formula, case, functional, remark, isotropic ²⁵Mg hyperfine coupling a [MHz], axial ²⁵Mg hyperfine coupling b (A∥ = a + 2b) [MHz]
rock-salt MgO, "Zn_Mg defect, charge +1, spin 1/2, about D2h symmetry, nucleus: Mg with 6 O at 2.06 to 2.23 Å, 2.23 Å from the atom with the most spin, mean of 2 alike", DD-PBE0 on HSE06 geometries, the isotropic part lacks core polarization, 1.68, -0.29